{"formula": "ZrLa₄N₅", "sg": "I4", "xc": "r²SCAN", "density of states at the Fermi level [per eV per atom]": 0.21}
{"formula": "Al₂GaPtSr", "sg": "I4mm", "xc": "r²SCAN", "density of states at the Fermi level [per eV per atom]": 0.36}
{"formula": "Ga₅Ru₆Cr", "sg": "Cmmm", "xc": "r²SCAN", "density of states at the Fermi level [per eV per atom]": 0.76}
{"formula": "Zn₅Ho₄Ge₆", "sg": "Cmc2₁", "xc": "r²SCAN", "density of states at the Fermi level [per eV per atom]": 0.075}
{"formula": "Ti6Os7Al16", "sg": "Fm-3m", "xc": "r²SCAN", "density of states at the Fermi level [per eV per atom]": 0.55}
{"formula": "Co₄YGe", "sg": "Cmmm", "xc": "r²SCAN", "density of states at the Fermi level [per eV per atom]": 0.56}
{"formula": "La2Zn4In3Al", "sg": "P-4m2", "xc": "r²SCAN", "density of states at the Fermi level [per eV per atom]": 0.31}
{"formula": "MnPt12Sn3", "sg": "P4/mmm", "xc": "r²SCAN", "density of states at the Fermi level [per eV per atom]": 0.50}